## crystalline Ru3Pt in contact with a-ZrO2, with 7 interfacial O atoms per nm²
r²SCAN results
remark: a learned potential made the glass; this method failed its lab check
effective work function: 5.849 eV

## crystalline V3TaN4 on amorphous ZrO2
r²SCAN results
remark: a learned potential made the glass; this method failed its lab check
effective work function: 3.640 eV

## largely disordered Ba3Pt on amorphous ZrO2
r²SCAN results
remark: a learned potential made the glass; this method failed its lab check
effective work function: 3.396 eV

## crystalline ReRu in contact with a-HfO2, with 4.5 interfacial O atoms per nm²
r²SCAN results
remark: a learned potential made the glass; this method failed its lab check
effective work function: 4.773 eV

## crystalline CuIr on amorphous HfSiO4
r²SCAN results
remark: a learned potential made the glass; this method failed its lab check
effective work function: 4.923 eV

## Mo3Tl in contact with a-Al2O3
r²SCAN results
remark: a learned potential made the glass; this method failed a lab check: effective work function on HfO₂
effective work function: 4.014 eV

## crystalline MoTiC2 in contact with a-Al2O3, with 7 interfacial O atoms per nm²
r²SCAN results
remark: a learned potential made the glass; this method failed its lab check
effective work function: 4.787 eV

## largely disordered Ag3La in contact with a-ZrO2
r²SCAN results
remark: a learned potential made the glass; this method failed its lab check
effective work function: 3.531 eV

## Ru in contact with a-ZrO2
r²SCAN results
remark: a learned potential made the glass; this method failed a lab check: effective work function on HfO₂
effective work function: 4.411 eV

## crystalline Pt on amorphous Al2O3 with 2 O/nm² between them
r²SCAN results
remark: a learned potential made the glass; this method failed its lab check
effective work function: 6.118 eV

## crystalline Nb3HfN4 on amorphous HfO2 with 2 O/nm² between them
r²SCAN results
remark: a learned potential made the glass; this method failed its lab check
effective work function: 4.284 eV

## crystalline WYN2 in contact with a-Al2O3, with 7 interfacial O atoms per nm²
r²SCAN results
remark: a learned potential made the glass; this method failed its lab check
effective work function: 4.087 eV

## largely disordered Tl3Cr on amorphous HfO2 with 2 O/nm² between them
r²SCAN results
remark: a learned potential made the glass; this method failed its lab check
effective work function: 4.467 eV

## largely disordered AlY in contact with a-ZrO2, with 2 interfacial O atoms per nm²
r²SCAN results
remark: a learned potential made the glass; this method failed its lab check
effective work function: 3.282 eV

## largely disordered AgY on amorphous Al2O3
r²SCAN results
remark: a learned potential made the glass; this method failed its lab check
effective work function: 3.240 eV

## crystalline Nb3TaN4 in contact with a-HfO2, with 2 interfacial O atoms per nm²
r²SCAN results
remark: a learned potential made the glass; this method failed its lab check
effective work function: 4.360 eV